Calculated properties

Compound, Space group, Case, Functional, Density of states within about 0.2 eV of the Fermi level [states/eV per atom]
HfSnS2 (11-20) surface, R-3m, d_slab = 13.9 Å, DFT (PBEsol), 0.435